Calculated properties

We ran r2SCAN+rVV10 on the cubic aluminum phosphide (110)/tetragonal Ba$_2$ZnN$_2$ (001) interface and found that its ideal work of separation (W$_{sep}$) is 0.831 J/m², its d$_{min}$ (film–substrate) is 1.80 Å and its interface dipole is 2.58 eV.
We ran r2SCAN with HSE06 band edges on ZrSi2 on InGaAs2(001) (remark: this method failed a lab check: a barrier's change between two contacts on one III–V crystal; this method failed a lab check: a barrier's change between two nitrides or other such compounds on Si or Ge) and found that its n-type Schottky barrier is 0.152 eV and its p-type Schottky barrier is 0.367 eV.
When In0.5Ga0.5As0.125Sb0.875/InAs0.1875P0.5Sb0.3125 on GaSb(001) is calculated with HSE06 + SOC, the conduction band offset (InAs$_{0.1875}$P$_{0.5}$Sb$_{0.3125}$ relative to In$_{0.5}$Ga$_{0.5}$As$_{0.125}$Sb$_{0.875}$) is -0.300 eV, the valence band offset (In$_{0.5}$Ga$_{0.5}$As$_{0.125}$Sb$_{0.875}$ relative to InAs$_{0.1875}$P$_{0.5}$Sb$_{0.3125}$) is 0.564 eV, the computed E$_g$(In$_{0.5}$Ga$_{0.5}$As$_{0.125}$Sb$_{0.875}$) is 0.248 eV and the computed E$_g$(InAs$_{0.1875}$P$_{0.5}$Sb$_{0.3125}$) is 0.512 eV.
When R-3m BaSiF6(11-20) on P-3m1 CaZn2P2(0001) is calculated with r2SCAN+rVV10 with HSE06 band edges, the valence band offset (BaSiF$_6$ relative to CaZn$_2$P$_2$) is -6.06 eV and the conduction band offset (BaSiF$_6$ relative to CaZn$_2$P$_2$) is 2.76 eV.
We ran r2SCAN+rVV10 on the cubic carbon (111)/half-Heusler DyNiSb (110) interface, fit 2 and found that its d$_{min}$ (film–substrate) is 1.98 Å.
When a fcc copper (100)/t-ZrO$_2$ (001) Schottky contact is calculated with r2SCAN+rVV10 with HSE06 band edges (remark: this method failed a lab check: a barrier's change between two metals on one substrate), the n-type Schottky barrier is 1.09 eV and the p-type Schottky barrier is 4.60 eV. Measurements on Cu on ZrO2 find a Schottky barrier for electrons of 3.25 eV (ALD film on (100) Si, internal photoemission).
When the cubic MgPd (110)/cubic cadmium telluride (110) interface is calculated with r2SCAN+rVV10 (remark: this method failed a lab check: work of separation), the ideal work of separation (W$_{sep}$) is 1.13 J/m².
When a ruthenium aluminide (110) coating on hafnium nitride (110) is calculated with r2SCAN+rVV10, the separation work is 3.65 J/m², the interfacial work of adhesion (bounded above by 2γ of the metal) is 3.65 J/m², the contact angle (CA) is 69.4 deg and the equilibrium interfacial distance d$_0$ is 2.16 Å.
We ran r2SCAN+rVV10 on the cubic LaNi$_2$ (100)/cubic MgAu (100) interface and found that its ideal work of separation (W$_{sep}$) is 2.70 J/m², its d$_{min}$ (film–substrate) is 2.52 Å and its work function of LaNi$_2$ minus that of MgAu is -1.32 eV.
We ran r2SCAN+rVV10 with HSE06 band edges on a tetragonal ditantalum boride (001)/tetragonal lanthanum copper oxysulfide (001) Schottky contact (remark: this method failed a lab check: a barrier's change between two metals on one substrate) and found that its n-type Schottky barrier is 1.41 eV and its p-type Schottky barrier is 1.45 eV.
We ran r2SCAN+rVV10 on the trigonal calcium magnesium nitride (0001)/cubic barium stannate (100) interface and found that its ideal work of separation (W$_{sep}$) is 2.03 J/m², its d$_{min}$ (film–substrate) is 2.04 Å and its interface dipole is -1.23 eV.
When Fm-3m Pt(111) on Fm-3m Cs2TeCl6(111) is calculated with r2SCAN+rVV10, the d$_{min}$ (film–substrate) is 2.52 Å and the interface dipole is 1.53 eV.
When the cubic ZrRu (110)/tetragonal strontium peroxide (001) interface is calculated with r2SCAN+rVV10 (remark: this method failed a lab check: work of separation), the ideal work of separation (W$_{sep}$) is 6.68 J/m².
When F-43m ZnTe(110) on I4/mmm BaO2(110), fit 2 is calculated with r2SCAN+rVV10, the ideal work of separation (W$_{sep}$) is 0.236 J/m², the d$_{min}$ (film–substrate) is 3.56 Å and the interface dipole is 0.466 eV.
We ran r2SCAN+rVV10 with HSE06 band edges on a nickel (001) coating on aluminum fluoride (01$\bar{1}$2) and found that its n-type Schottky barrier is 2.42 eV.
When Ti$_3$Al$_2$O (P4$_1$32, #213) is calculated with r²SCAN, the E$_{form}$ is -1.28 eV/atom.
When the rhombohedral Ga$_3$PO$_7$ (11$\bar{2}$0)/cubic potassium hexachlorostannate (100) interface is calculated with r2SCAN+rVV10, the ideal work of separation (W$_{sep}$) is 0.749 J/m², the d$_{min}$ (film–substrate) is 2.19 Å and the interface dipole is 1.84 eV.
We ran r²SCAN on the titanium nitride/InAlP$_2$ (110) interface and found that its interfacial energy per unit area (γ$_{int}$) is 1.70 J/m².
We ran HSE06 + SOC on the Cd$_{0.5625}$Zn$_{0.4375}$Se–Zn$_{0.125}$Cd$_{0.25}$Mg$_{0.625}$S$_{0.5}$Se$_{0.125}$Te$_{0.375}$ heterointerface, strained to InP (001) and found that its conduction band offset (Zn0.125Cd0.25Mg0.625S0.5Se0.125Te0.375 relative to Cd0.5625Zn0.4375Se) is 0.702 eV, its valence band offset (Cd0.5625Zn0.4375Se relative to Zn0.125Cd0.25Mg0.625S0.5Se0.125Te0.375) is -0.209 eV, its computed E$_g$(Cd0.5625Zn0.4375Se) is 1.68 eV and its computed E$_g$(Zn$_{0.125}$Cd$_{0.25}$Mg$_{0.625}$S$_{0.5}$Se$_{0.125}$Te$_{0.375}$) is 2.18 eV.
We ran r²SCAN on HfMnGe (P$\bar{6}$2m, #189) and found that its net spin moment is 0.94 μB per atom.
We ran r2SCAN+rVV10 on P3121 Te(10-10) on F-43m GaN(100) and found that its ideal work of separation (W$_{sep}$) is 2.02 J/m², its d$_{min}$ (film–substrate) is 1.95 Å and its interface dipole is -2.72 eV.
We ran r2SCAN+rVV10 on Pnma Ca3SiO(100) on F-43m ZnSe(110) and found that its ideal work of separation (W$_{sep}$) is 1.42 J/m², its d$_{min}$ (film–substrate) is 2.26 Å and its interface dipole is -2.62 eV.
When the tetragonal strontium orthotitanate (001)/sulvanite-type copper vanadium selenide (100) interface is calculated with r2SCAN+rVV10, the d$_{min}$ (film–substrate) is 1.82 Å.
We ran r2SCAN+rVV10 with HSE06 band edges on a B1 erbium arsenide (100)/cubic calcium selenide (100) Schottky contact, fit 2 (remark: this method failed a lab check: a barrier's change between two metals on one substrate; 4f levels left out) and found that its n-type Schottky barrier is 1.48 eV and its p-type Schottky barrier is 1.36 eV.
When the orthorhombic lanthanum yttrium oxide (100)/cubic barium magnesium tungstate (110) interface is calculated with r2SCAN+rVV10, the ideal work of separation (W$_{sep}$) is 1.73 J/m², the d$_{min}$ (film–substrate) is 2.12 Å and the interface dipole is 0.231 eV.
We ran r2SCAN+rVV10 on Pnma Sr3GeO(010) on I41/a CaWO4(001) and found that its ideal work of separation (W$_{sep}$) is 0.838 J/m², its d$_{min}$ (film–substrate) is 2.23 Å and its interface dipole is -0.987 eV.
We ran r2SCAN+rVV10 on the cubic tantalum nitride (100)/rhombohedral RbHoS$_2$ (10$\bar{1}$4) interface (remark: this method failed a lab check: work of separation) and found that its ideal work of separation (W$_{sep}$) is 0.783 J/m².
We ran r2SCAN+rVV10 on the monoclinic tantalum diantimonide (001)/hexagonal titanium (0001) interface, fit 4 and found that its ideal work of separation (W$_{sep}$) is 3.92 J/m², its d$_{min}$ (film–substrate) is 2.60 Å and its work function of TaSb$_2$ minus that of Ti is -0.860 eV.
When Pn-3m Cu2O(110) on Pm-3m BaSnO3(100), fit 2 is calculated with r2SCAN+rVV10 with HSE06 band edges, the valence band offset (Cu$_2$O relative to BaSnO$_3$) is 1.61 eV and the conduction band offset (Cu$_2$O relative to BaSnO$_3$) is 0.979 eV.
When CuGa$_3$P$_2$Se$_2$ (P$\bar{4}$m2, #115) is calculated with r²SCAN, the ρ is 4.87 g/cm³, the ΔE vs. competing phases is 8 meV/atom and the cohesive energy per atom is 3.57 eV/atom.
We ran r2SCAN+rVV10 on the tetragonal tin (100)/orthorhombic lanthanum scandate (001) interface and found that its d$_{min}$ (film–substrate) is 2.18 Å and its interface dipole is 1.02 eV.
We ran r2SCAN+rVV10 with HSE06 band edges on the hexagonal SrIn$_2$P$_2$ (0001)/B1 magnesium oxide (100) heterointerface and found that its valence band offset (SrIn$_2$P$_2$ relative to MgO) is 3.25 eV and its conduction band offset (SrIn$_2$P$_2$ relative to MgO) is -2.44 eV.